Q: What does HSE06 on r2SCAN geometries give for a Zn atom (bonded to 4 O; 3.10 Å from the defect) at an O vacancy holding one H (charge +1; as H on metal; the missing O was bonded to 1 In and 2 Ga; nearest metals Ga at 1.7 Å, In at 2.7 Å, Ga at 2.9 Å, Ga at 3.0 Å and Zn at 3.1 Å) in amorphous In-Ga-Zn oxide (In:Ga:Zn = 1:2:1) (remark: such values missed their lab check; a learned potential made the glass)?
A: The C_Q(⁶⁷Zn) is -30.0 MHz.

Q: What does DFT-r2SCAN give for polar orthorhombic (Pca21) HfO2 with Gd on 6.25% of the cation sites and compensating vacancies on 1.56% of the O sites (clamped to the polar phase's (001) plane at -3% biaxial strain, in its own lowest orientation, one quasi-random Hf30Gd2O63 cell) (remark: not checked against measurements)?
A: The shortest axis of the pseudocubic unit cell is 4.898 angstrom, the intermediate axis length of the pseudocubic unit cell is 5.109 angstrom and the largest of the three pseudocubic cell lengths is 5.326 angstrom.

Task: estimate the r2SCAN+rVV10 result for (Y,Ta)-codoped Hf$_{0.5}$Zr$_{0.5}$O$_2$ in the non-polar Pbcn phase, with Y on 6.25% and Ta on 6.25% of cation sites (in-plane cell vectors of the polar phase's (001) plane scaled by 0% biaxial strain, own orientation of lowest energy, one special quasi-random Hf$_{14}$Zr$_{14}$Y$_2$Ta$_2$O$_{64}$ cell).
Answer: volume per cation 37.26 Å3 and in-plane film stress, averaged over the two in-plane directions (tensile > 0) 4.6 GPa

Q: What does r2SCAN on r2SCAN+rVV10 geometries give for one Cl2 molecule in Si$_{36}$O$_{75}$H$_6$ model of amorphous SiO$_2$ with a 1:6 OH-to-Si ratio (site of lowest insertion energy in one supercell, nearest atom of the unperturbed glass 2.95 Å from its center, tightest contact Cl–O 2.91 Å) (remark: not checked against measurements; the glass is a bond-switching model)?
A: The E(host + dissolved gas) − E(host) − E(free gas) is 0.11 eV.

Task: estimate the binary-encounter-Bethe (BEB) theory on G0W0 levels//ωB97X-D3(BJ) result for gaseous Hf(NH2)3(NMe2) (name: triamido(dimethylamido)hafnium) (remark: not checked against measurements).
Answer: total electron-impact ionization cross section Q$_{ion}$(10 eV) 0.628 Å², total electron-impact ionization cross section Q$_{ion}$(12 eV) 1.92 Å², total electron-impact ionization cross section Q$_{ion}$(15 eV) 4.48 Å², total electron-impact ionization cross section Q$_{ion}$(20 eV) 9.48 Å², total electron-impact ionization cross section Q$_{ion}$(30 eV) 16.2 Å² and total electron-impact ionization cross section Q$_{ion}$(50 eV) 21.7 Å²

Q: What does PBEsol ΔSCF on r2SCAN+rVV10 geometries give for a C atom (in C2H6N; bonded to 3 H and N; one of 2 alike) of reacted Hf(NMe2)4 (split into C6H18HfN3 (on O and Ti) and C2H6N (on Ti)) on clean rutile-TiO$_2$(110) slab (adsorption density 0.87 nm⁻²) (remark: its lab check passed, but had no case like this; other products may be lower)?
A: The C 1s binding energy (referenced to the vacuum level of the adsorbate-free surface, calibrated to one measured line) is 291.12 eV.

Q: What does optB88-vdW//rev-vdW-DF2 give for the reaction SiI2OCH3* → CH3O* + SiI2* on Si-terminated HfSi(210) (axes b < c < a) (remark: the same calculation in rev-vdW-DF2 missed its lab check)?
A: The activation barrier relative to the adsorbed reactant is 0.63 eV.

Task: estimate the harmonic transition-state theory on RPBE//rev-vdW-DF2 result for the reaction Cu(P(CH3)3)(Cp)* → Cu(P(CH3)3)* + (Cp)* on Cu(111) (remark: no saddle, as the path falls straight to the products; the reactant is unbound in this method, so this means little).
Answer: log10(k$_f$/s⁻¹) at 200 °C 11.2, log10(k$_f$/s⁻¹) at 300 °C 11.3 and log10(k$_f$/s⁻¹) at 400 °C 11.4